DFT results

Within r2SCAN, yttrium molybdenum oxide (Y$_{3}$MoO$_{6}$) (space group R-3) is found to have a calculated band gap of 2.1 eV.
Within r2SCAN+rVV10, the (130) surface of Mg2ZnO3 (space group Immm) is found to have a semilocal ionisation energy of 5.10 eV and a semilocal electron affinity of 1.45 eV.
Within r2SCAN, a dilute Cu impurity in α-niobium subcarbide (space group Pnma) is found to have a heat of solution of Cu of 2.60 eV, a heat of solution of Cu at saturation of 2.60 eV, a change of volume by one atom of Cu of -4.0 Å³ and an excess of the heat at saturation over that from the element of 0.00 eV.
Within r2SCAN+rVV10, Lu$_{4}$GeSe$_{3}$ (space group I4/mmm) is found to have an elongation of the equilibrium shape of 1.05, a flatness of the equilibrium shape of 1, a mean surface energy of the equilibrium shape of 0.87 J/m², a formation energy of a 5 nm particle of -1.546 eV per atom, a sphericity of the equilibrium shape of 0.82 and a share of the equilibrium shape on {001} of 30.5 %.